Ba5(PO4)3Cl (P63/m)
functional: r2SCAN
highest LO frequency of the IR-active modes: 1078 cm⁻¹

rhombohedral Ag3NSeO3 (R3c, #161)
functional: r2SCAN
highest LO frequency of the IR-active modes: 794 cm⁻¹

Li2EuSiO4 (P3121)
functional: PBEsol+U
highest LO frequency of the IR-active modes: 946 cm⁻¹

SrErCuS3 (Cmcm)
functional: r2SCAN
highest LO frequency of the IR-active modes: 303 cm⁻¹